[TASK] substitutional C on an O site with added F near the amorphous SiO2/amorphous InGaZnO4 interface, distance from interface 1 into the amorphous InGaZnO4: 5.4 Å (remark: one site in one model; one charge is only metastable; includes a wider rearrangement of the stack; an unsure charge correction; the same calculation in HSE06 missed its lab check): (+5/+4) charge transition level above the a-InGaZnO4 VBM = 3.94 eV
[TASK] Zn on Al's site near the interface of amorphous Al2O3 on amorphous InGaZnO4, 0.4 Å into the amorphous Al2O3 from interface 2, at a site bonded to 4 O (remark: one site in one model; the glass itself may hold the carrier; involves a charge at which the stack's own anions bond to each other; the same calculation in HSE06 missed its lab check): (+1/-1) charge transition level above the a-InGaZnO4 VBM = 0.17 eV